Calculated properties

According to DFT (r2SCAN), a Co dopant on a vanadium site in hexagonal V2AlC [P6_3/mmc, #194] has a magnetic moment of Co of 1.16 μB, a relaxation volume of -1.6 Å³ and a shortest Co-C distance of 2.01 Å. According to DFT (r2SCAN), Co_Al at the (111) SISF in cubic Al3Sc [Pm-3m, #221] (fault vector 1/3[-1-12]) has a magnetic moment of Co (on the site nearest the fault plane) of 1.41 μB and a magnetic moment of Co (far from the fault) of 1.59 μB. According to optB86b-vdW on r²SCAN geometries, a substitutional Co atom in tetragonal Ta [P4_2/mnm, #136] (lowest-energy inequivalent site) has a magnetic moment of Co of 0.0 μB. According to HSE06 on r²SCAN geometries, vacancy-assisted Co migration in trigonal Ta2C [P-3m1, #164] (substituting for Ta, as a complex with a vacant Ta site) (remark: a hybrid on so coarse a k-mesh is unreliable in a metal) has a magnetic moment of Co (in the lowest state) of 2.02 μB. At the PBEsol on r²SCAN geometries level, vacancy-assisted Co migration in hexagonal Ti3SiC2 [P6_3/mmc, #194] (substituting for Si, as a complex with a vacant Si site) shows a magnetic moment of Co (at the transition state) of 0.0 μB. According to optB86b-vdW on r²SCAN geometries, vacancy-assisted Co migration in cubic NbC [Fm-3m, #225] (substituting for Nb, as a complex with a vacant Nb site) has a magnetic moment of Co (at the transition state) of 0.23 μB. At the optB86b-vdW on r²SCAN geometries level, Co migration by the vacancy mechanism in Ti2AlN [P63/mmc] (on Al's site, paired with a vacancy of Al) shows a magnetic moment of Co (in the lowest state) of 0.85 μB. At the DFT (r2SCAN) level, Co on Ti's site in Ti2N [P42/mnm] shows a magnetic moment of Co of 1.55 μB, a relaxation volume of -3.7 Å³ and a shortest Co-N distance of 1.98 Å.